Computed values

[PBE+D3(BJ)] Si2CO2 [I-4m2] (remark: without LO-TO splitting): top optical phonon = 955 cm⁻¹
[PBE+U] GdCo12B6 [R-3m]: energy of formation = -0.35 eV per atom
[PBEsol] TiTa2NbAl8 [Imm2]: energy of formation = -0.31 eV per atom
[rev-vdW-DF2] HfFeGe [P-62m]: density of states within about 0.2 eV of the Fermi level = 0.563 states/eV per atom
[PBE] ordered In0.5Ga0.5P [R-3m]: lattice constant a = 3.783 Å, lattice constant c = 18.55 Å, density = 5.341 g/cm³, mean distance to the nearest neighbour = 2.637 Å
[r2SCAN] Sc4Ir7Co [C2/m], +2.4% uniaxial strain along [001]: density of states within about 0.4 eV of the Fermi level = 0.796 states/eV per atom
[PBEsol] Co5Ni2SiGe3 [P-6m2]: energy of formation = -0.28 eV per atom
[PET-OMat-S (machine-learned potential)] Zr3AlN [Pm-3m]: volume = 17.7 Å³ per atom
[SevenNet-l3i5 (machine-learned potential)] NaNbOH3 [P-1] (remark: doubtful: it relaxed to a cell whose proportions differ from the given one's by over 8%): volume = 11.9 Å³ per atom
[PET-OMAD-S+D3(BJ) (machine-learned potential)] MoSeTe [P-3m1], -2.4% biaxial strain in the (0001) plane: lowest optical phonon at the zone centre (negative if imaginary) = 32.55 cm⁻¹
[PET-OMat-S (machine-learned potential)] Rb2P3 [Fmmm]: energy of formation = -0.45 eV per atom
[PBE] PtCuAl2 [P4mm]: energy of formation = -0.57 eV per atom
[PBEsol+SOC] ScTaIn2As2 [F222], +2.25% biaxial strain in the (001) plane: density of states within about 0.2 eV of the Fermi level = 0.497 states/eV per atom
[r2SCAN] Ga2AlBAs4 [Cm]: energy of formation = -0.29 eV per atom
[PBEsol] ordered In0.2Ga0.8Sb [I-4] (remark: without LO-TO splitting): top optical phonon = 215 cm⁻¹
[PBE] zinc-blende gallium bismide, -1% biaxial strain in the (110) plane: density = 6.971 g/cm³, mean distance to the nearest neighbour = 2.779 Å, shortest distance from Bi to its first shell of neighbours = 2.779 Å, longest distance from Bi to its first shell of neighbours = 2.788 Å, strain normal to the (110) plane = 0.797 %
[PW91] Si3CGe2 [P3m1], -3% biaxial strain in the (0001) plane: density of states within about 0.2 eV of the Fermi level = 0.203 states/eV per atom
[WC] ordered Sn0.5Ge0.25Si0.25 [P-4m2], -1% uniaxial strain along [110]: calculated band gap = 0.00 eV
[r²SCAN+D3(BJ)] W3MoS4Te4 [Pm], +2% uniaxial strain along [010]: lattice constant a = 5.893 Å, lattice constant b = 3.405 Å, lattice constant c = 13.39 Å, density = 7.950 g/cm³, mean distance to the nearest neighbour = 2.550 Å, shortest distance from Te to its first shell of neighbours = 2.698 Å
[PET-OMat-S (machine-learned potential)] CdTiCl6, 2D sheet, +2.4% biaxial strain in its plane (remark: without LO-TO splitting): top optical phonon = 340 cm⁻¹
[PBEsol] Mg3Pb3S4Se2 [Cm]: density = 6.001 g/cm³, mean distance to the nearest neighbour = 2.710 Å, lattice constant a = 13.24 Å, lattice constant b = 3.936 Å, lattice constant c = 11.45 Å, β of the conventional cell = 114.5 °
[PET-MAD-S 1.6 (machine-learned potential)] Tl3ClBr2 [P-6m2], -2.4% biaxial strain in the (0001) plane: lowest optical phonon at the zone centre (negative if imaginary) = 26.93 cm⁻¹
[PBE] NiPdSi [F-43m], on the lattice of PtPdSi: density of states within about 0.2 eV of the Fermi level = 0.724 states/eV per atom, mean Fermi velocity = 4.555 10⁵ m/s, elastic constant C11 = 78.19 GPa, elastic constant C12 = 103.3 GPa, elastic constant C44 = 33.70 GPa, largest spin moment on one atom = 0.000 μB
[PBEsol] gadolinium copper oxide [I4/mmm], -1.5% uniaxial strain along [110], other dimensions held: mean distance to the nearest neighbour = 2.107 Å, shortest distance from Gd to its first shell of neighbours = 2.251 Å, longest distance from Gd to its first shell of neighbours = 2.251 Å